Computed values

1. tetragonal Ag2BeSnTe4 [I-42m]: r²SCAN+rVV10 electron occupation of the 4d subshell per silver atom 9.9, occupied Ag 4d band center relative to the Fermi level -4.17 eV, electron occupation of the 5s subshell per tin atom 1.4, occupied Sn 5s band center relative to the Fermi level -8.32 eV, electron occupation of the 5p subshell per tin atom 2.2, electron occupation of the 5s subshell per tellurium atom 1.7
2. CaLa12In3 [P4/mmm]: r2SCAN bulk modulus B 29.1 GPa
3. K2Cd3Br8 [C2/m]: r²SCAN+rVV10 closest Cd–Br contact distance 2.73 Å, closest K–Br contact distance 3.20 Å
4. Zr2Ir2SbAs [Pm]: HSE06 theoretical bandgap energy 1.4 eV
5. tetragonal Al9Co2La [I4_1/amd]: r2SCAN volume per atom 16 Å³ per atom
6. Hf6RhSe2 [P-62m]: r2SCAN volume-specific absorption cross-section σ_abs/V of a small sphere in H₂O (400–700 nm) 14 μm²/μm³, volume-specific absorption cross-section σ_abs/V of a small sphere in H₂O (700–1350 nm) 3.7 μm²/μm³
7. monoclinic Cl6RbTl5 [C2/m]: r²SCAN+rVV10 bulk modulus 24 GPa
8. monoclinic NSnTe [P2_1/c]: r²SCAN+rVV10 hole effective mass along b 0.059 m_e, mh* (∥ c) 0.062 m_e, hole effective mass perpendicular to the bc plane 8.1 m_e